Computed values

r2SCAN predicts that triclinic KAg2BiF8 (space group P-1, No. 2) has a hole effective mass at 18° from the b axis of 4.9 m_0, a mh* at 19° from [11−1] of 11 m_0 and a mh* at 27° from [1−11] of 20 m_0.